Calculated properties

rev-vdW-DF2 with HSE06 band edges run on CuAu-I GaAlAs2, substitutional cadmium impurity at the gallium site, ordered alloy, chemical potentials referenced to the elemental phases (remark: not checked against measurements) finished: formation energy with Fermi level in mid gap = 0.85 eV, most stable charge with Fermi level in mid gap = -1 e